Simulation summary

At the LDA on r²SCAN+rVV10 geometries level, a free-standing (101) film of 8 cation layers cut from polar orthorhombic (Pca21) HfO2 (polar axis c, with 3 × (O added as a peroxide) on each face per 36 Å² cell) (remark: not checked against measurements; it may have no barrier to the lower form; only metastable) shows a vacuum level at the polarization's positive face minus that at its negative face of -2.63 eV.

At the HSE06 on r²SCAN+rVV10 geometries level, a free-standing (001) film of 8 cation layers cut from polar orthorhombic (Pca21) ZrO2 (polar axis c, with 2 H2O taken up on each face and 1 × (H⁺ taken off on the positive face and H⁺ added on the negative face) per 27 Å² cell) (remark: not checked against measurements; sensitive to the arrangement of H) shows a vacuum level at the polarization's positive face minus that at its negative face of 0.82 eV.

At the LDA on r²SCAN+rVV10 geometries level, a vacuum-separated Hf₀.₅Zr₀.₅O₂ (001) slab containing 6 cation planes and constructed from the non-centrosymmetric orthorhombic structure (space group Pca2_1) (polar axis c, Hf and Zr in alternate planes, at -3% biaxial strain, with 1 × (OH⁻ added on the positive face and H⁺ added on the negative face) per 25 Å² cell) (remark: not checked against measurements; sensitive to the arrangement of H) shows a vacuum level at the polarization's positive face minus that at its negative face of -0.62 eV.